First-principles data

Q: What does PET-MAD-S 1.6 (machine-learned potential) give for Ti2ZrMoC4 (C2/m)?
A: The volume is 10.9 Å³ per atom.

Task: estimate the rigid-ion Morse (force field) result for Sn2GeSiO8 (Cmmm) (+3% biaxial strain in the (001) plane).
Answer: volume 10.8 Å³ per atom